Calculated properties

r2SCAN+rVV10 predicts that the etch step (*Si)3CH + H2O(g) → (*Si)3C(OH) + H2(g) (H2O replacing H) on 4H-SiC(000-1), with one H on each top C atom (0.98 nm² cell) (remark: on the hexagonally stacked one of this polytype's two terraces) has a C-O distance at the transition state (a bond that the reaction forms) of 2.19 Å, a H-H distance at the transition state (a bond that the reaction forms) of 1.18 Å, a scissile O–H bond length in the transition structure of 1.06 Å, a scissile C–H bond length in the transition structure of 2.28 Å and a lower bound on the wavenumber of the unstable (imaginary) mode at the TS of 493 cm^-1.

r2SCAN+rVV10 predicts that the reaction butanal → butanal* (bound by its C and its O) on amorphous HfO2 with 6.7 OH per 100 Å² of surface (in-plane cell area 1.19 nm²) (remark: one patch of a glass that a learned potential made) has a C–O separation at the saddle point for the bond that forms of 1.84 Å, an O–Hf separation at the saddle point for the bond that forms of 2.17 Å and a lower bound for the imaginary normal-mode frequency of the first-order saddle point of 189 cm^-1.